[r2SCAN with HSE06 band edges] ZnCu2SiTe2S2 in C2, vanadium substitutional on zinc: zero-phonon line energy E_ZPL for capture of an electron by the defect with charge +1 = 1.10 eV, Franck–Condon shift for electron capture at charge +1 = 0.31 eV, ⟨ħω⟩ (e⁻ capture, initial q = +1) = 20 meV, lower bound on the Huang–Rhys factor S for electron capture in charge state +1 = 15.5, classical nonradiative multiphonon (NMP) barrier for electron capture in charge state +1 = 0.50 eV, PL peak position for radiative electron capture by the +1 charge state = 0.79 eV